Calculated properties

Task: estimate the r²SCAN+rVV10 result for the band of the rock of CH3 bonded to Si (the 2nd highest in wavenumber of 4 such; one mode per cell) at the reacting site after the step O-H* + SiMe3Cl → O-SiMe2Cl* + CH4 on hydroxylated (101) face of α-cristobalite SiO$_2$ with 4.9 OH nm⁻² present as single silanols (in-plane cell area of 1.6 nm²) (remark: such values missed their lab check in r2SCAN+rVV10; the product may have lower forms).
Answer: harmonic frequency 832 1/cm

Task: estimate the PBEsol at r²SCAN's lattice result for Te on Si's site next to interstitial C in diamond cubic Si (space group Fd-3m) (charge +2, C1 symmetry, local vibrational mode: the highest of 5, mainly a stretch of Si-C).
Answer: harmonic vibrational frequency (64-site supercell, single k-point) 856 1/cm

Task: estimate the rev-vdW-DF2 result for the band of the skeletal bend at Hf bonded to seven O (mixed with the Hf-O stretch of O bonded to C and Hf; antisymmetric Hf-O stretch of O bonded to C and two Hf; one mode per cell) at the reacting site after the step O-H* + Hf(OMe)4 → O-Hf(OMe)3* + MeOH on hydroxylated monoclinic HfO2(-111), with 2.3 terminal OH and 2.3 bridging OH per nm² (1.3 nm² cell) (remark: such values missed their lab check in r2SCAN+rVV10; the product may have lower forms; less sure, as it couples to atoms that were held).
Answer: harmonic frequency 451 1/cm

Q: What does rev-vdW-DF2 give for the band of the rock of CH2 bonded to C and N (mixed with the rock of CH3 bonded to C; the higher in wavenumber of 2 such; one mode per cell) at the reacting site after the step N-H* + Hf(NEtMe)4 → N-Hf(NEtMe)3* + HNEtMe on NH$_2$/NH-terminated β-Si$_3$N$_4$(0001) (6.0 NH$_2$ nm⁻², 6.0 NH nm⁻²) (in-plane cell area of 1.5 nm²) (remark: such values missed their lab check in r2SCAN+rVV10; the product may have lower forms)?
A: The harmonic frequency is 1130 1/cm.

Q: What does HSE06 give for a $\mathrm{C_{i}}$ center in diamond-cubic Ge (at the measured lattice, charge 0, Cs symmetry, local vibrational mode: the 2nd highest of 3) (remark: the ground state's spin is unsure)?
A: The harmonic vibrational frequency (64-site supercell, single k-point) is 778 1/cm.

Q: What does rev-vdW-DF2 give for the band of the bend of OH bonded to Si (mixed with the motion of the slab's own bonds; Si-O stretch of OH bonded to Si; 3 modes per cell) on Si0.5Ge0.5(100), with OH on each dimer's Si and H on its Ge, on alternate sides of the row (in-plane cell area of 1.2 nm²) (remark: one random arrangement of the alloy)?
A: The intensity-weighted average harmonic wavenumber is 858 1/cm.

Q: What does ωB97X-D3(BJ) give for gaseous Ca(OH)⁻ (singlet, anion of: hydroxocalcium)?
A: The ω_1 (harmonic, 4 modes in ascending order) is 252 1/cm, the ω_2 (harmonic, 4 modes in ascending order) is 265 1/cm, the ω_3 (harmonic, 4 modes in ascending order) is 538 1/cm and the ω_4 (harmonic, 4 modes in ascending order) is 4001 1/cm.

Q: What does r2SCAN give for a $\mathrm{C_{i}}$ center in β-Ga$_2$O$_3$ (charge +2, C1 symmetry, local vibrational mode: the highest of 3, mainly a stretch of O-C) (remark: its lab check passed, but had no case like this)?
A: The harmonic vibrational frequency is 1480 1/cm, the ω$_{harm}$ (¹²C → ¹³C at the defect's C) is 1445 1/cm and the ω$_{harm}$ (¹⁶O→¹⁸O, one O at 1.26 Å from defect C) is 1450 1/cm.

Q: What does r2SCAN give for the ($\mathrm{Mg_{Si}}$–$\mathrm{C_{Si}}$) defect complex in 4H-SiC (4H polytype, charge 0, C1 but nearly Cs symmetry, local vibrational mode: the 2nd highest of 4) (remark: the ground state's spin is unsure; may lie within the host's longitudinal optical band)?
A: The harmonic vibrational frequency is 973 1/cm.

Task: estimate the RPBE at r²SCAN's lattice result for the ($\mathrm{H_{i}}$–$\mathrm{Ca_{Ga}}$) defect complex in wurtzite GaN (charge 0, Cs symmetry, local vibrational mode: the highest of 4, mainly a stretch of N-H).
Answer: harmonic vibrational frequency 3337 1/cm